{"formula": "CsCl-type cobalt monosilicide", "sg": "Pm-3m", "case": "Cd_Co defect, 1 in 16", "xc": "r2SCAN", "length of lattice vector a [Å]": 2.799, "average nearest-neighbor distance at the 8-coordinate dopant site [Å]": 2.570, "change in cell volume per atom [%]": 3.901}